DFT results

r2SCAN gives trigonal Li₃SmBi₂ (P3̄m1) an imaginary part of the dielectric constant due to interband transitions at 0.5 eV of 0.26, an imaginary part of the dielectric constant due to interband transitions at 0.75 eV of 0.06, an imaginary part of the dielectric constant due to interband transitions at 1 eV of 2.3, an imaginary part of the dielectric constant due to interband transitions at 1.25 eV of 7.6, an imaginary part of the dielectric constant due to interband transitions at 1.5 eV of 17 and an imaginary part of the dielectric constant due to interband transitions at 2 eV of 15.
r2SCAN gives tetragonal BaSr₂CaCu (P4/mmm) an imaginary part of the dielectric constant due to interband transitions at 3 eV of 4.4 and an imaginary part of the dielectric constant due to interband transitions at 5 eV of 1.9.
r2SCAN gives tetragonal Sc₃Ni₂Au (P4/mmm) an imaginary part of the dielectric constant due to interband transitions at 0.5 eV of 28, an imaginary part of the dielectric constant due to interband transitions at 0.75 eV of 19, an imaginary part of the dielectric constant due to interband transitions at 1 eV of 10, an imaginary part of the dielectric constant due to interband transitions at 1.25 eV of 7.6, an imaginary part of the dielectric constant due to interband transitions at 1.5 eV of 5.5 and an imaginary part of the dielectric constant due to interband transitions at 2 eV of 5.9.
r2SCAN gives orthorhombic TaRh₆Pt₅ (Cmmm) an imaginary part of the dielectric constant due to interband transitions at 3 eV of 21 and an imaginary part of the dielectric constant due to interband transitions at 5 eV of 5.9.
r2SCAN predicts that tetragonal La₂Pd₄ZnGe₃ (P4̄m2) has an imaginary part of the dielectric constant due to interband transitions at 0.5 eV of 89, an imaginary part of the dielectric constant due to interband transitions at 0.75 eV of 46, an imaginary part of the dielectric constant due to interband transitions at 1 eV of 24, an imaginary part of the dielectric constant due to interband transitions at 1.25 eV of 19, an imaginary part of the dielectric constant due to interband transitions at 1.5 eV of 17 and an imaginary part of the dielectric constant due to interband transitions at 2 eV of 13.
r2SCAN gives orthorhombic NiCuAl (Pnma) an imaginary part of the dielectric constant due to interband transitions at 0.5 eV of 46, an imaginary part of the dielectric constant due to interband transitions at 0.75 eV of 35, an imaginary part of the dielectric constant due to interband transitions at 1 eV of 26, an imaginary part of the dielectric constant due to interband transitions at 1.25 eV of 28, an imaginary part of the dielectric constant due to interband transitions at 1.5 eV of 20 and an imaginary part of the dielectric constant due to interband transitions at 2 eV of 16.
r2SCAN gives monoclinic Zr₈C₂N₃ (C2/m) an imaginary part of the dielectric constant due to interband transitions at 0.5 eV of 50, an imaginary part of the dielectric constant due to interband transitions at 0.75 eV of 34, an imaginary part of the dielectric constant due to interband transitions at 1 eV of 28, an imaginary part of the dielectric constant due to interband transitions at 1.25 eV of 23, an imaginary part of the dielectric constant due to interband transitions at 1.5 eV of 20 and an imaginary part of the dielectric constant due to interband transitions at 2 eV of 14.
r2SCAN gives CaYMgIn (F-43m) an imaginary part of the dielectric constant due to interband transitions at 0.5 eV of 28, an imaginary part of the dielectric constant due to interband transitions at 0.75 eV of 78, an imaginary part of the dielectric constant due to interband transitions at 1 eV of 22, an imaginary part of the dielectric constant due to interband transitions at 1.25 eV of 17, an imaginary part of the dielectric constant due to interband transitions at 1.5 eV of 20 and an imaginary part of the dielectric constant due to interband transitions at 2 eV of 20.
r²SCAN+rVV10 gives rhombohedral YMo₆Te₈ (R3̄) an imaginary part of the dielectric constant due to interband transitions at 0.5 eV of 9.8, an imaginary part of the dielectric constant due to interband transitions at 0.75 eV of 6.2, an imaginary part of the dielectric constant due to interband transitions at 1 eV of 7.5, an imaginary part of the dielectric constant due to interband transitions at 1.25 eV of 8.5, an imaginary part of the dielectric constant due to interband transitions at 1.5 eV of 8.6 and an imaginary part of the dielectric constant due to interband transitions at 2 eV of 12.
r2SCAN gives hexagonal Ti₅Sn₃N (P6₃/mcm) an imaginary part of the dielectric constant due to interband transitions at 3 eV of 13 and an imaginary part of the dielectric constant due to interband transitions at 5 eV of 10.
r2SCAN gives monoclinic ZrTa₃N₆ (P2₁/m) an imaginary part of the dielectric constant due to interband transitions at 3 eV of 9.1 and an imaginary part of the dielectric constant due to interband transitions at 5 eV of 9.7.
r2SCAN gives rhombohedral Ca₄Ga₃ (R3̄m) an imaginary part of the dielectric constant due to interband transitions at 3 eV of 5.7 and an imaginary part of the dielectric constant due to interband transitions at 5 eV of 4.5.
r²SCAN+rVV10 predicts that monoclinic AgTe (C2/m) has an imaginary part of the dielectric constant due to interband transitions at 0.5 eV of 11, an imaginary part of the dielectric constant due to interband transitions at 0.75 eV of 16, an imaginary part of the dielectric constant due to interband transitions at 1 eV of 14, an imaginary part of the dielectric constant due to interband transitions at 1.25 eV of 9.8, an imaginary part of the dielectric constant due to interband transitions at 1.5 eV of 8.6 and an imaginary part of the dielectric constant due to interband transitions at 2 eV of 7.9.
r2SCAN gives W2Rh (I4/mmm) an imaginary part of the dielectric constant due to interband transitions at 0.5 eV of 27, an imaginary part of the dielectric constant due to interband transitions at 0.75 eV of 32, an imaginary part of the dielectric constant due to interband transitions at 1 eV of 38, an imaginary part of the dielectric constant due to interband transitions at 1.25 eV of 41, an imaginary part of the dielectric constant due to interband transitions at 1.5 eV of 55 and an imaginary part of the dielectric constant due to interband transitions at 2 eV of 33.
r2SCAN gives orthorhombic SrRuIn₄ (Pmma) an imaginary part of the dielectric constant due to interband transitions at 0.5 eV of 41, an imaginary part of the dielectric constant due to interband transitions at 0.75 eV of 20, an imaginary part of the dielectric constant due to interband transitions at 1 eV of 17, an imaginary part of the dielectric constant due to interband transitions at 1.25 eV of 20, an imaginary part of the dielectric constant due to interband transitions at 1.5 eV of 24 and an imaginary part of the dielectric constant due to interband transitions at 2 eV of 26.
r²SCAN+rVV10 gives rhombohedral BaSrZnGa (R3m) an imaginary part of the dielectric constant due to interband transitions at 0.5 eV of 44, an imaginary part of the dielectric constant due to interband transitions at 0.75 eV of 40, an imaginary part of the dielectric constant due to interband transitions at 1 eV of 27, an imaginary part of the dielectric constant due to interband transitions at 1.25 eV of 27, an imaginary part of the dielectric constant due to interband transitions at 1.5 eV of 19 and an imaginary part of the dielectric constant due to interband transitions at 2 eV of 11.